First-principles data

Task: estimate the PET-OMat-S (machine-learned potential) result for TaTcIrAl in F-43m.
Answer: lowest optical phonon at the zone centre (negative if imaginary) 153.2 cm⁻¹

Q: What does EAM (force field) give for WNi$_3$ in P6$_3$/mmc?
A: The lowest optical phonon at the zone centre (negative if imaginary) is -90.03 cm⁻¹.

Q: What does DFT (PBEsol) give for WCo$_2$Ni in I4/mmm?
A: The lowest optical phonon at the zone centre (negative if imaginary) is 164.5 cm⁻¹.

Task: estimate the PET-OMat-S (machine-learned potential) result for FeIr2Pt in I-4m2.
Answer: lowest optical phonon at the zone centre (negative if imaginary) 127.0 cm⁻¹

Q: What does PET-OMAD-S (machine-learned potential) give for HfMoN$_2$ in P$\bar{6}$m2?
A: The lowest optical phonon at the zone centre (negative if imaginary) is 144.1 cm⁻¹.

Task: estimate the DFT (PBEsol) result for ZrInAl$_2$ in I$\bar{4}$m2.
Answer: lowest optical phonon at the zone centre (negative if imaginary) 131.7 cm⁻¹

Q: What does DFT (PBEsol) give for BaRhPt$_2$Ga$_4$ in R$\bar{3}$m?
A: The lowest optical phonon at the zone centre (negative if imaginary) is 53.02 cm⁻¹.

Task: estimate the DFT (PBEsol) result for BaMgAu in P$\bar{6}$2m.
Answer: lowest optical phonon at the zone centre (negative if imaginary) 26.95 cm⁻¹

Task: estimate the DFT (PBEsol) result for Cr$_2$Hf$_2$C$_3$ in C2/m.
Answer: lowest optical phonon at the zone centre (negative if imaginary) 132.7 cm⁻¹

Q: What does MACE-MPA-0 (machine-learned potential) give for Co$_3$Ni$_3$Cu in P6$_3$/m?
A: The lowest optical phonon at the zone centre (negative if imaginary) is 133.0 cm⁻¹.

Q: What does rVV10 give for Hf$_2$Ti$_2$VSe$_{10}$ in C2/m?
A: The lowest optical phonon at the zone centre (negative if imaginary) is 35.52 cm⁻¹.

Task: estimate the SevenNet-0 (machine-learned potential) result for Hf2CrSi2 in P4/mbm.
Answer: lowest optical phonon at the zone centre (negative if imaginary) 58.28 cm⁻¹

Q: What does DFT (PBEsol) give for Mg$_2$LaPt$_2$ in I4/mmm?
A: The lowest optical phonon at the zone centre (negative if imaginary) is 76.14 cm⁻¹.

Q: What does PET-OMAD-S (machine-learned potential) give for Ru$_5$RhPt$_2$ in P3m1?
A: The lowest optical phonon at the zone centre (negative if imaginary) is 39.12 cm⁻¹.

Q: What does PET-MAD-S 1.6 (machine-learned potential) give for Ta$_2$NbSiC$_4$ in P3m1?
A: The lowest optical phonon at the zone centre (negative if imaginary) is 79.99 cm⁻¹.

Task: estimate the DFT (PBEsol) result for FePt$_3$Cu$_2$ in Cmmm.
Answer: lowest optical phonon at the zone centre (negative if imaginary) 80.82 cm⁻¹

Q: What does PET-OMat-S (machine-learned potential) give for Ir$_3$RhCo$_4$ in R3m?
A: The lowest optical phonon at the zone centre (negative if imaginary) is 50.82 cm⁻¹.

Q: What does PET-MAD-S 1.6 (machine-learned potential) give for Mg$_2$Zr$_2$Ti in I4/mmm?
A: The lowest optical phonon at the zone centre (negative if imaginary) is 91.44 cm⁻¹.

Task: estimate the PET-OMat-S+D3(BJ) (machine-learned potential) result for CaCu$_2$GeS$_4$ in I$\bar{4}$2m.
Answer: lowest optical phonon at the zone centre (negative if imaginary) 58.51 cm⁻¹

Task: estimate the DFT (PBEsol) result for Zr$_2$Ge in I4/mcm.
Answer: lowest optical phonon at the zone centre (negative if imaginary) 128.7 cm⁻¹

Task: estimate the PET-OMat-S+D3(BJ) (machine-learned potential) result for InSbSe in Cm.
Answer: lowest optical phonon at the zone centre (negative if imaginary) 35.51 cm⁻¹

Task: estimate the DFT (PBEsol) result for Co3Ag3Cu in R3m.
Answer: lowest optical phonon at the zone centre (negative if imaginary) 43.40 cm⁻¹

Task: estimate the EAM (force field) result for ordered Zr$_{0.5}$Ti$_{0.5}$Fe in P4/mmm.
Answer: lowest optical phonon at the zone centre (negative if imaginary) 160.8 cm⁻¹

Q: What does DFT (PBEsol) give for Ti$_2$PtNi$_2$ in P4/mbm?
A: The lowest optical phonon at the zone centre (negative if imaginary) is 74.77 cm⁻¹.

Q: What does DFT (PBEsol) give for LaTl$_5$Te$_4$ in C2/m?
A: The lowest optical phonon at the zone centre (negative if imaginary) is 21.60 cm⁻¹.

Q: What does DFT (PBEsol) give for YRhAu$_2$ in I$\bar{4}$m2?
A: The lowest optical phonon at the zone centre (negative if imaginary) is 97.28 cm⁻¹.

Task: estimate the DFT (PBEsol) result for Y2PtSi in Amm2.
Answer: lowest optical phonon at the zone centre (negative if imaginary) 102.2 cm⁻¹

Task: estimate the SOGGA result for RbMgAgTe$_2$ in I$\bar{4}$m2.
Answer: lowest optical phonon at the zone centre (negative if imaginary) 49.86 cm⁻¹, mean electronic relative permittivity 6.553 and long-wavelength refractive index (mean over directions) 2.560

Q: What does PET-OMat-S (machine-learned potential) give for Ca$_3$PdNi in P2$_1$/m?
A: The lowest optical phonon at the zone centre (negative if imaginary) is 55.00 cm⁻¹.

Q: What does r2SCAN meta-GGA give for LaV$_6$Sn$_6$ in P6/mmm?
A: The lowest optical phonon at the zone centre (negative if imaginary) is 71.26 cm⁻¹.

Task: estimate the PET-MAD-S 1.6 (machine-learned potential) result for Y$_2$Sc$_5$N$_7$ in C2/m.
Answer: lowest optical phonon at the zone centre (negative if imaginary) 167.4 cm⁻¹

Task: estimate the SevenNet-l3i5 (machine-learned potential) result for Ti4Pt5Zn in P4/mmm.
Answer: lowest optical phonon at the zone centre (negative if imaginary) 32.65 cm⁻¹